CdTl4P4Se (space group R3m) was studied in PET-MAD-S 1.6 (machine-learned potential), where its bulk modulus equals 53 GPa.

Li<sub>2</sub>LaYS<sub>4</sub> (space group I-4m2) was studied in DFT (PBEsol), where its bulk modulus equals 53 GPa.

Within PET-MAD-S 1.6 (machine-learned potential), BaLuTe<sub>2</sub>H (space group P4/mmm) (lattice fixed to that of BaLuTe<sub>2</sub>F) is found to have a bulk modulus of 39 GPa.

Pd<sub>3</sub>Cu<sub>2</sub>In<sub>2</sub> (space group C2/m) was studied in PET-OMat-S (machine-learned potential), where its bulk modulus equals 126 GPa.